| compound | system | method | remark | barrier height ΔE‡ above the adsorbed pre-reaction complex [eV] | transition-state energy relative to the separated reactants [eV] | Ea (reverse) [eV] | Ea,overall (largest value of later-state energy minus earlier-state energy) [eV] |
|---|---|---|---|---|---|---|---|
| α-cristobalite SiO2(101) with 4.9 single silanols per nm² | etch step (*O)3SiBr + HF(g) → (*O)2SiBrF + *OH (HF breaking the Si-O back bond), 1.63 nm² cell | HSE06-D3(BJ)//r2SCAN+rVV10 with a ωB97M-V cluster correction | r2SCAN+rVV10 missed its lab check on barriers | 1.64 | 1.07 | 0.32 | 1.64 |